{"compound": "hexagonal YRh₃B₂", "space_group": "P6/mmm, No. 191", "method": "r2SCAN", "net spin moment [Bohr magnetons per atom]": 0.00}
{"compound": "tetragonal ScMo₂O₆", "space_group": "P4₂/mnm, No. 136", "method": "r2SCAN", "net spin moment [Bohr magnetons per atom]": 0.33}
{"compound": "Ga2AsSe", "space_group": "P4/mmm", "method": "PBEsol", "net spin moment [Bohr magnetons per atom]": 0.00}
{"compound": "monoclinic Ca₂Pt₂In", "space_group": "C2/c, No. 15", "method": "r2SCAN+rVV10", "net spin moment [Bohr magnetons per atom]": 0.00}
{"compound": "cubic WCr₂", "space_group": "Fd-3m, No. 227", "method": "r2SCAN", "net spin moment [Bohr magnetons per atom]": 0.00}
{"compound": "rhombohedral SrSn₃", "space_group": "R-3m, No. 166", "method": "r2SCAN", "net spin moment [Bohr magnetons per atom]": 0.00}
{"compound": "tetragonal TaNb₈", "space_group": "I4/mmm, No. 139", "method": "PBEsol", "net spin moment [Bohr magnetons per atom]": 0.00}
{"compound": "tetragonal Co₅B₂P", "space_group": "I4/mcm, No. 140", "method": "r2SCAN+rVV10", "net spin moment [Bohr magnetons per atom]": 0.70}
{"compound": "monoclinic RhBiSb", "space_group": "P2₁/c, No. 14", "method": "r2SCAN+rVV10", "net spin moment [Bohr magnetons per atom]": 0.00}
{"compound": "cubic perovskite RbPaO₃", "method": "r2SCAN+rVV10", "net spin moment [Bohr magnetons per atom]": 0.00}
{"compound": "Cs2TeSe4", "space_group": "C2/m", "method": "r2SCAN+rVV10", "net spin moment [Bohr magnetons per atom]": 0.00}
{"compound": "tetragonal Sc₄AsS₃", "space_group": "I4/mmm, No. 139", "method": "r2SCAN", "net spin moment [Bohr magnetons per atom]": 0.00}
{"compound": "Pt5Cu4Ge", "space_group": "P4/m", "method": "r2SCAN", "net spin moment [Bohr magnetons per atom]": 0.00}
{"compound": "tetragonal ScZr₄N₄", "space_group": "I4/m, No. 87", "method": "r2SCAN", "net spin moment [Bohr magnetons per atom]": 0.00}
{"compound": "triclinic Sr₃CdGa₈(SeO₃)₁₆", "space_group": "P1, No. 1", "method": "HSE06", "net spin moment [Bohr magnetons per atom]": 0.00}
{"compound": "Ga2VO4", "space_group": "P4122", "method": "r2SCAN+U", "net spin moment [Bohr magnetons per atom]": 0.00}